Calculations on the (001) surface of CaCo2P2 (I4/mmm) (ending in half a plane of Ca over P) with r2SCAN yield an outer atoms move out from slab middle (Ca) of -0.11 Å. Calculations on an Al-on-Si antisite in anorthite (CaAl2Si2O8) (P-1) (site 2i at 0.4 0.76 0.45) with r2SCAN with HSE06 band edges yield a unpaired electrons (charge 0) of 1 and a unpaired electrons (charge -1) of 0.00. Calculations on a (10-10)-oriented 6H-perovskite Ba3FeIr2O9 surface (terminated by half a layer of Ba2Fe2 over O) with r2SCAN yield a moment within spheres of topmost atoms (Fe) of 2.49 μB. With r2SCAN, we obtain for a (001)-oriented tetragonal Ba4Mo3O10 surface (I4/mmm) (terminated by O over Ba) a work function of 1.0 eV. Calculations on Se on S's site in SrLaAgSe2S (Cmcm) (in the growth that favours it most) with r2SCAN+rVV10 with HSE06 band edges yield a formation energy with Fermi level in mid gap of -0.01 eV. Calculations on Mg on Cu's site in TlCuThSe3 (Cmcm) with r2SCAN+rVV10 with HSE06 band edges (remark: further charges may be stable) yield a zero phonon line (hole capture at charge 0) of 2.02 eV, a relaxation energy (hole capture at charge 0) of 0.34 eV, a mean phonon energy (hole capture at charge 0) of 16 meV, a lower bound on the Huang Rhys factor (hole capture at charge 0) of 20.9, a classical barrier to nonradiative capture (hole capture at charge 0) of 2.11 eV and an emission peak if radiative (hole capture at charge 0) of 1.68 eV. With HSE06, we obtain for a missing Y atom in cubic SrY2O4 (Fd-3m) a transition level above valence band (+1/0) of 1.02 eV, a transition level below conduction band (+1/0) of 4.26 eV, a transition level above valence band (-2/-3) of 1.45 eV and a transition level below conduction band (-2/-3) of 3.83 eV. With HSE06, we obtain for a (110)-oriented tetragonal CuZn2AlS4 surface (I-42m) (terminated by CuAlS2 over Zn2S2, from the bulk band edges) an ionization potential of 6.3 eV. With HSE06, we obtain for Zn migration by the interstitial mechanism in Cu2O (Pn-3m) (cuprite, charge 0) a migration barrier (in all three dimensions) of 0.76 eV. Calculations on I on Te's site in HgTe (P3221) (in the growth that favours it most) with r2SCAN+rVV10 with HSE06 band edges (remark: further charges may be stable) yield a formation energy with Fermi level at valence band top (charge +1) of 0.17 eV and a formation energy with Fermi level at valence band top (charge -1) of 2.02 eV. With HSE06, we obtain for a missing Ba atom in triclinic BaAl2(P2O7)2 (P-1) a transition level above valence band (0/-2) of 1.35 eV and a transition level below conduction band (0/-2) of 6.13 eV. Calculations on F on Se's site in 2H-MoSe2 (P63/mmc) with r2SCAN+rVV10 with HSE06 band edges yield a zero phonon line (hole capture at charge 0) of 0.76 eV, a relaxation energy (hole capture at charge 0) of 0.37 eV, a mean phonon energy (hole capture at charge 0) of 20 meV, a lower bound on the Huang Rhys factor (hole capture at charge 0) of 18.5, a classical barrier to nonradiative capture (hole capture at charge 0) of 0.10 eV and an emission peak if radiative (hole capture at charge 0) of 0.38 eV. With HSE06, we obtain for a Gd substitutional on Sr in trigonal SrMg2N2 (P-3m1) (remark: further charges may be stable; 4f levels left out) a transition level above valence band (+1/0) of 2.90 eV and a transition level below conduction band (+1/0) of 0.01 eV. Calculations on O on Sb's site in CdSiSb2 (I-42d) (in the growth that favours it most) with r2SCAN+rVV10 with HSE06 band edges yield a formation energy with Fermi level in mid gap of 2.52 eV. With r2SCAN, we obtain for a (10-1)-oriented monoclinic K3La(AsO4)2 surface (P21) (terminated by O over KO2) a filled surface states above valence top of 0.27 eV and a tensile surface stress averaged over directions of 0.6 N/m. Calculations on the (0001) surface of Mn5Si3-type Zr5Si3 (P63/mcm) (ending in half a plane of Zr over Zr3Si3) with r2SCAN yield a surface energy of 1.9 J/m².